r²SCAN predicts that dititanium carbide (Ti2C) (space group P-3m1) has a volume of 13.3 Å³/atom.

r²SCAN gives BaSc8As4Se6 (space group P2_1/m) a shear modulus of 37 GPa and a Young's modulus of 93 GPa.

HSE06 gives Mg5Tc2N8 (space group Pm) a theoretical least direct gap of 2.90 eV.

HSEsol predicts that BaBeO2 (space group Cmce) has a theoretical least direct gap of 5.69 eV, a theoretical band gap with spin-orbit coupling of 5.54 eV and a density of 5.89 g/cm³.